Simulation summary

r2SCAN run on PtGa2 on AlAs(001) finished: interfacial energy = 0.99 J/m^2
r2SCAN+rVV10 run on MoSi2-type OsAl2(001) with a cubic calcium oxide (100) overlayer finished: separation work = 0.87 J/m^2, minimum interfacial distance = 1.97 Å, interface dipole (ID) = -2.98 eV
r2SCAN run on crystalline Ru3Ni gate on hafnium oxide, with 2 O/nm² at the interface (remark: a learned potential made the glass; this method failed its lab check) finished: effective metal work function = 4.803 eV
r2SCAN with hybrid band edges run on Hf0.8B0.2O1.16N0.5/gallium nitride interface (remark: a learned potential made the glass) finished: valence band lineup (semiconductor measured from the insulator) = 0.09 eV